First-principles data

Q: What does r2SCAN meta-GGA give for the (110) surface of tetragonal LaRu3Ta2 (P4/mmm) (8.9 Å thin film)?
A: The electronic density of states near the Fermi level (within about 0.2 eV) is 0.935 states/eV per atom.

Task: estimate the HSE06 hybrid DFT result for the (110) surface of Hf3TiPd2 (P4mm) (9.1 Å film).
Answer: electronic density of states near the Fermi level (within about 0.2 eV) 0.462 states/eV per atom

Task: estimate the DFT-LDA result for orthorhombic SSc3Se2 (Immm).
Answer: electronic density of states near the Fermi level (within about 0.2 eV) 0.553 states/eV per atom

Task: estimate the DFT (PBEsol) result for the (11-20) surface of trigonal HfP2Pd2 (P-3m1) (5.8 Å thin film).
Answer: electronic density of states near the Fermi level (within about 0.2 eV) 0.512 states/eV per atom